DFT (PBE) run on TeS3 (No. 229), (111) facet, 8.0 Å film finished: near-Fermi-level density of states (DOS, window half-width ≈ 0.2 eV) = 0.671 states/eV per atom
r2SCAN+rVV10 run on TiPtSe2Te2 (No. 6), two-dimensional crystal, 2 layers finished: near-Fermi-level density of states (DOS, window half-width ≈ 0.2 eV) = 0.204 states/eV per atom
r2SCAN meta-GGA run on NaCl-type NaI, (110) facet, 11.3 Å film finished: theoretical smallest direct gap = 3.928 eV; vs experiment: bulk NaI (Fm-3m): band gap 5.9 eV (300 K, Tl-activated scintillator)
r2SCAN meta-GGA run on ordered AgAl0.5Ga0.5Te2 (No. 82) finished: cell volume per atom = 30.7 Å³ per atom
MACE-MPA-0 (machine-learned potential) run on NbNiAl2 (No. 119) finished: incompressibility = 148 GPa
HSE06@PBE run on Ge2PBr (No. 31), two-dimensional crystal, 1 layer finished: ionisation energy = 5.73 eV
PET-OMat-S (machine-learned potential) run on Li3PS4 (No. 121), (100) facet, 14.0 Å film finished: surface energy σ = 0.44 J/m²
MACE-MPA-0 (machine-learned potential) run on TiMo3N4 (No. 194) finished: incompressibility = 384 GPa
HSE06 hybrid DFT run on RuGe (No. 221), (110) facet, 12.7 Å film (remark: doubtful: the k-mesh, or the interpolation on it, may be too coarse) finished: work function φ = 4.97 eV
HSE06@PBE run on ordered Mg2Si0.5Ge0.5 (No. 166) finished: theoretical E_g = 0.59 eV
r2SCAN meta-GGA run on CaCl2, slab model of the (111) surface, about 8 Å thick finished: CBM depth below vacuum = 1.77 eV
RPBE run on NiAuSn2 (No. 164) (remark: doubtful: it includes the strain energy of another functional's geometry) finished: ΔH_f = -0.20 eV per atom